Computed values

[Meep, on r2SCAN+U with the gap of HSE06] LaCuO3 (space group Pm-3m): wire-grid extinction ratio at 365 nm = 20.8 dB, wire-grid transmittance at 365 nm = 64 %
[Meep, on r2SCAN] Heusler ScPd2Al (space group Fm-3m): wire-grid extinction ratio at 365 nm = 20.8 dB, wire-grid transmittance at 365 nm = 68 %
[Meep, on r2SCAN] CaPr2In3 (space group P4/mmm): wire-grid extinction ratio at 365 nm = 23.8 dB, wire-grid transmittance at 365 nm = 68 %
[Meep, on r2SCAN] Mn3Co3Ga2 (space group Pmmm): wire-grid extinction ratio at 365 nm = 26.9 dB, wire-grid transmittance at 365 nm = 66 %
[Meep, on r2SCAN] Ta2Ga4C5 (space group R-3m): wire-grid extinction ratio at 365 nm = 23.5 dB, wire-grid transmittance at 365 nm = 67 %
[Meep, on r2SCAN] Ho2SbO2 (space group I4/mmm): wire-grid extinction ratio at 365 nm = 8.1 dB, wire-grid transmittance at 365 nm = 82 %
[Meep, on r2SCAN] ThCo2Sn2 (space group P4/nmm): wire-grid extinction ratio at 365 nm = 28.7 dB, wire-grid transmittance at 365 nm = 65 %
[Meep, on r2SCAN] Ba2Mg3Si4 (space group C2/m): wire-grid extinction ratio at 365 nm = 33.7 dB, wire-grid transmittance at 365 nm = 65 %
[Meep, on r2SCAN] Heusler ScPd2Sn: wire-grid extinction ratio at 365 nm = 28.7 dB, wire-grid transmittance at 365 nm = 65 %
[Meep, on r2SCAN] Ba3Pt2Zn2As4 (space group P-3m1): wire-grid extinction ratio at 365 nm = 21.9 dB, wire-grid transmittance at 365 nm = 68 %
[Meep, on r2SCAN] NdMg4Ga2 (space group P42/mnm): wire-grid extinction ratio at 365 nm = 28.8 dB, wire-grid transmittance at 365 nm = 70 %
[Meep, on r2SCAN with the gap of HSE06] bismuth chromite (BiCrO3) (space group C2/c): wire-grid extinction ratio at 365 nm = 1.1 dB, wire-grid transmittance at 365 nm = 95 %
[Meep, on r2SCAN+U with the gap of HSE06] NiSn(BO3)2 (space group R-3): wire-grid extinction ratio at 365 nm = 0.0 dB, wire-grid transmittance at 365 nm = 96 %
[Meep, on r2SCAN] TiMo6Ru (space group P4/mmm): wire-grid extinction ratio at 365 nm = 41.3 dB, wire-grid transmittance at 365 nm = 64 %
[Meep, on r2SCAN] Sr2NiSi (space group R3m): wire-grid extinction ratio at 365 nm = 7.4 dB, wire-grid transmittance at 365 nm = 52 %
[Meep, on r2SCAN] Hf3OsCu2 (space group P-3m1): wire-grid extinction ratio at 365 nm = 26.1 dB, wire-grid transmittance at 365 nm = 65 %